DFT results

[r²SCAN] SrB₂ZrS₃O₃ (space group #1) (remark: doubtful): direction-averaged hole mass m_h (harmonic mean) = 3.361 m₀
[WC] B₄P₂AsSb (space group #38): direction-averaged hole mass m_h (harmonic mean) = 0.256 m₀